Crystal & System & Method & Remark & Result \\
\hline
P-3m1 hexagonal La2O3 (0001) film, free-standing, 6 cation layers & hkl for a, b, c = 3.9, 3.9, 6.1 Å, (2×2) lateral supercell, no adsorbates, 1 Lu_La in each 53 Å² surface cell, dopants mid-film & LDA on r2SCAN+rVV10 geometries & not checked against measurements & solution energy (taking up bixbyite Lu2O3 and giving off hexagonal La2O3) 0.734 eV per Lu; magnitude of the doping-induced change in the vacuum-level step 0.22 eV \\
a free-standing (001) film of 6 cation layers cut from monoclinic (P21/c) HfO2 & 2×1 cell, bare, doped with 2 Lu for Hf and 1 O vacancy per 53 Å² cell, dopants in the outermost cation layer & one-shot HSE06 on r2SCAN+rVV10 orbitals and geometries & not checked against measurements & E_sol(Lu), bixbyite Lu2O3 consumed, monoclinic HfO2 released 0.025 eV per Lu \\